Simulation summary

Q: What does r²SCAN molecular dynamics give for the recoil ejection of N from the surface of pristine Cu(110) after an uptake of 5.6 N atoms nm⁻² (kick along the outward normal to the N atom, which has 4 N-Cu bonds to the surface and is outermost, 0.72 nm² cell at 0 K, one trajectory after a recoil of 5.747 eV)?
A: The greatest force pulling the N back is 3.54 eV/Å, the rise of the N at the greatest force is 1.07 Å, the angle of its flight from the normal (as the N comes clear) is 5 degrees, the kinetic energy of its lateral motion (as the N comes clear) is 0.00 eV, the kinetic energy of the slab (as the N comes clear) is 0.28 eV and the largest displacement in the slab (as the N comes clear) is 0.35 Å.

Q: What does r²SCAN+rVV10 give for the reaction Ge-O-H* + SiMe3(NMe2) → Ge-O-SiMe3* + HNMe2 (next cycle's ligand exchange; following O-H* + GeCl4 → O-GeCl3* + HCl and then O-GeCl3* + H2O → O-GeCl2(OH)* + HCl and then O-GeCl2(OH)* + H2O → O-GeCl(OH)2* + HCl and then O-GeCl(OH)2* + H2O → O-Ge(OH)3* + HCl; the grafted Ge is bonded to one O of the surface) on α-cristobalite SiO₂(101) surface with 4.9 single silanol groups/nm² (1.63 nm² cell) (remark: charges from the smooth valence density)?
A: The Bader charge of the reacting O atom at the transition state is -1.30 e, the Bader charge of the reacting H atom at the transition state is 0.51 e, the Bader charge of the reacting Si atom at the transition state is 2.83 e and the Bader charge of the reacting N atom at the transition state is -1.38 e.

Q: What does harmonic transition-state theory on rev-vdW-DF2 give for the loss of one O atom from adsorbed RuOF₄ to the Ru(0001) surface, leaving RuF₄* and O*, at a CH₃ precoverage of 5.9 per nm² (1.02 nm² cell) (remark: this method missed its lab check on clean surfaces' barriers; may be too fast, as any rise to the separated fragments isn't counted)?
A: The log10 of the forward rate constant in s⁻¹ (200 °C) is 11.1, the log10 of the forward rate constant in s⁻¹ (300 °C) is 11.4 and the log10 of the forward rate constant in s⁻¹ (400 °C) is 11.6.

Task: estimate the rev-vdW-DF2 result for the reaction of adsorbed SiF with adsorbed H to give adsorbed HF and adsorbed Si on the (110) surface of CoSi₂ terminated by both Co and Si (remark: this method missed its lab check).
Answer: activation barrier from the separately adsorbed reactants 2.30 eV

Task: estimate the RPBE on r²SCAN geometries result for vacancy-mediated Cd diffusion in Ni₃Si [#221] (on Ni's site, paired with a vacancy of Ni) (remark: not checked against measurements; an upper bound; activation energies built on it missed their lab check).
Answer: migration barrier (in all three dimensions) 1.11 eV and top of the highest hop in which the guest moves (above the lowest guest-vacancy pair) 0.25 eV

Task: estimate the optB88-vdW//rev-vdW-DF2 result for the elementary step Ir(acac)(CO)₂(ads) → Ir(CO)₂(ads) + acac(ads) on CO-precovered Ir(211) (7.7 CO/nm²) (1.82 nm² cell, acac: acetylacetonate) (remark: the same calculation in rev-vdW-DF2 missed its lab check on clean surfaces' barriers).
Answer: energy of the transition state relative to the gas-phase reactant -1.76 eV and energy of the transition state less that on the clean surface, both relative to the gas 2.45 eV

Task: estimate the r²SCAN result for an In atom (neighbours O at 2.06, 2.09, 2.11, 2.20, 2.35 and 2.35 Å; nearest metal In at 2.99 Å; 2.77 Å from the defect) at interstitial H (charge +1; as a hydroxyl; nearest metals Zn at 2.4 Å, In at 2.8 Å, In at 2.8 Å, In at 2.9 Å and In at 3.2 Å) in amorphous oxide of In and Zn in the atomic ratio 2:1 (remark: such values missed their lab check, which had only other elements; a learned potential made the glass).
Answer: quadrupole coupling C_Q of ¹¹⁵In -231 MHz and field-gradient asymmetry η 0.40

Task: estimate the r²SCAN result for an O atom (bonded to 2 In and 1 Ga; 3.54 Å from the defect) at an O vacancy holding one H (charge -1; as H on metal; the missing O was bonded to 1 In, 1 Ga and 1 Zn; nearest metals Ga at 1.5 Å, In at 1.8 Å, Zn at 2.3 Å, In at 3.4 Å and Ga at 3.6 Å) in amorphous In-Ga-Zn oxide (In:Ga:Zn = 1:4:1) (remark: not checked against measurements; a learned potential made the glass; metals trap two of the electrons, and in HSE06 such forms are almost never as stable as charge +1; without the cell's charged background, about 0.2 eV higher per unit of positive charge; with the core hole its sign may differ).
Answer: initial-state O 1s binding-energy shift (relative to its element's mean in the defect-free film) 0.03 eV and initial-state O 1s binding-energy shift (relative to the same atom without the defect) -0.09 eV

Task: estimate the HSE result for the (In_Si–Oᵢ) defect complex in diamond cubic Si [#227] (net spin 0 μB at charge +1 and 1 μB at charge 0) (remark: such values missed their lab check).
Answer: relaxation energy (charge +1, from the geometry of charge 0) 0.24 eV, Huang Rhys factor (charge +1, from the geometry of charge 0) 16, effective phonon energy (charge +1, along the +1/0 configuration coordinate) 15 meV, relaxation energy (charge 0, from the geometry of charge +1) 0.33 eV, Huang Rhys factor (charge 0, from the geometry of charge +1) 18 and effective phonon energy (charge 0, along the +1/0 configuration coordinate) 18 meV

Task: estimate the r²SCAN+rVV10//rev-vdW-DF2 result for the surface reaction CH₃NH₂* → CH₃* + NH₂* on η2 CuAl(001) (Al/Cu termination, b < c < a setting) (remark: the same calculation in rev-vdW-DF2 missed its lab check).
Answer: activation barrier from the adsorbed reactant 2.05 eV and energy of the transition state relative to the gas-phase reactant 0.59 eV

Q: What does ωB97X-D3(BJ) give for the complex of AlH(CH₃)₂ with atomic bromine that precedes the gas-phase abstraction yielding Al(CH₃)₂ and HBr (doublet)?
A: The Al-H distance (bond that the reaction breaks) is 1.59 Å, the Al-H Mayer bond order (bond that the reaction breaks) is 0.94, the Br-H distance (bond that the reaction forms) is 3.30 Å and the Br-H Mayer bond order (bond that the reaction forms) is 0.00.

Task: estimate the DD-PBE0 on HSE06 geometries result for the (F_O–La_Hf) defect complex in HfSiO₄ [#141] (charge -1, spin 1/2, about Cs symmetry, nucleus: O with 1 Si at 1.64 Å and 2 Hf at 2.08 to 2.18 Å, 1.64 Å from the atom with the most spin) (remark: this charge is never the stable one).
Answer: isotropic ¹⁷O hyperfine coupling a -95.6 MHz, axial ¹⁷O hyperfine coupling b (A∥ = a + 2b) -10.3 MHz, quadrupole coupling eQVzz/h of ¹⁷O -2.55 MHz and net spin on the atom (in its Voronoi cell) 0.073 electrons

Q: What does r²SCAN give for Fe migration by the interstitial mechanism in Mo2C [Pbcn] (axes a < c < b) (remark: not checked against measurements)?
A: The migration barrier (within the (010) plane) is 0.90 eV, the migration barrier (in all three dimensions) is 1.06 eV and the solution energy at the highest saddle (against bulk Fe) is 4.89 eV.

Task: estimate the rev-vdW-DF2//r²SCAN+rVV10 result for the etch step *RuCl + *Cl → RuCl2(g) (the Ru is an adatom, and takes Cl from the terrace) on RuAl(110) with 4.0 Cl per square nanometre adsorbed on its terrace (1.00 nm² cell) (remark: not checked against measurements; its electronic state is in doubt; r2SCAN+rVV10's magnetism here may be an artefact).
Answer: activation barrier 0.81 eV

Q: What does RPBE//rev-vdW-DF2 give for the transfer of one hydrogen atom from (CH₃)₃CNH₂* to the surface, leaving (CH₃)₃CNH*, on Mo(110) initially covered with 2.3 EtCp groups/nm² (1.75 nm² cell) (remark: the reactant is unbound in this method, so this means little)?
A: The activation barrier from the adsorbed reactant is 1.13 eV.

Q: What does scalar-relativistic MP2 give for a neutral Re atom interacting with a neutral Tl atom in vacuum (lowest electronic state found, relative to the separate atoms) (remark: not checked against measurements; lacks spin-orbit coupling, which matters here)?
A: The interaction energy (1.2 Å apart) is 145.1 eV, the interaction energy (1.3 Å apart) is 96.11 eV, the interaction energy (1.4 Å apart) is 64.25 eV, the interaction energy (1.5 Å apart) is 43.41 eV, the interaction energy (1.6 Å apart) is 28.99 eV and the interaction energy (1.8 Å apart) is 12.55 eV.

Task: estimate the PBE0-D3(BJ)//ωB97X-D3(BJ) result for the reactant complex of the gas-phase insertion Pt(CH3)2(CO)2 + SiF2 → Pt(SiF2CH3)(CH3)(CO)2 (singlet) (remark: not checked against measurements).
Answer: enthalpy at 298 K relative to the separated reactants -46.9 kJ/mol

Task: estimate the r²SCAN+rVV10 result for perovskite BaZrO₃ with 2 substitutional Y_Zr and 1 V_O in 8 formula units (lowest arrangement found, stress-free, space group Pmm2) (remark: not checked against measurements).
Answer: share of O in the valence band edge 0.91, share of Y in the valence band edge 0.07, share of Y in the conduction band edge 0.59, share of O in the conduction band edge 0.22 and share of Ba in the conduction band edge 0.17

Q: What does ωB97M-V/SMD//B3LYP-D4 give for intermediate 2 for water attack cleaving the Si–O bond of Si(OSiH₃)F₂–OSiH₃, a cluster model of SiO₂, in aqueous solution (4 further explicit waters, in pure water, associative path; at this point: adduct)?
A: The Si-O Wiberg bond order (bond to the leaving group) is 0.69, the intrinsic atomic orbital charge on the central Si is 1.94 e and the intrinsic atomic orbital charge on the leaving O is -1.02 e.

Q: What does r²SCAN on r²SCAN+rVV10 geometries give for a surface O atom (bonded to H and 2 Al, and to Al of the adsorbate; donating 2 H bonds to O; level with the adsorbate-free surface's top heavy atom; one of 3 alike) beside intact adsorbed Al2Cl6 on hydroxyl-covered (0001) face of alpha-Al₂O₃ bearing 15.3 bridged OH groups per square nanometre (coverage 0.73 per nm²) (remark: partly dissociated, with a bond stretched by over 18%)?
A: The Bader charge of O (ground state) is -1.56 e, the Bader charge of O (with the core hole, counting its charge) is -1.00 e and the range of the initial-state O 1s shifts over the like atoms (highest less lowest) is 0.19 eV.

Task: estimate the PBE0-D3(BJ)//ωB97X-D3(BJ) result for the gas-phase dissociative ionization e⁻ + AsMe2(NEt2) → AsMe(NEt2) + CH3⁺ + 2 e⁻ (remark: not checked against measurements).
Answer: thermochemical threshold energy at 0 K 12.49 eV

Task: estimate the r²SCAN result for Ga-site Ti at an a+c mixed threading dislocation (TMD) in GaN [#186] (Burgers vector 1/3⟨11-23⟩, line along [0001], glide plane (1-100), lowest core structure found, one defect per 10.4 Å of line) (remark: not checked against measurements).
Answer: transition level above the bulk valence band (+1/-1, at the core) 1.81 eV

Q: What does HSE give for a Se_N center in Si₂CN₄ [#41] (on the 8b site with 1 C neighbours at a mean 1.21 Å)?
A: The distance from the Se atom to its nearest neighbour, C (charge +1) is 1.75 Å, the displacement of the Se atom from the lattice site (charge +1) is 0.91 Å, the distance from the Se atom to its nearest neighbour, C (charge 0) is 1.89 Å, the displacement of the Se atom from the lattice site (charge 0) is 0.81 Å, the distance from the Se atom to its nearest neighbour, Si (charge -1) is 2.15 Å and the displacement of the Se atom from the lattice site (charge -1) is 0.94 Å.

Q: What does r²SCAN+rVV10 on rev-vdW-DF2 geometries give for an ordered monolayer of the carboxylic acid C11H5F17O2 (R-COOH → RCOO* + ½ H2, R = 1H,1H,2H,2H-perfluorodecyl) on bare Al(111) substrate (2.9 molecules per nm², 1 per cell) (remark: this kind of calculation missed its lab check; such changes were mostly too negative; a thicker slab binds a little more weakly)?
A: The change in work function on coating is 0.20 eV.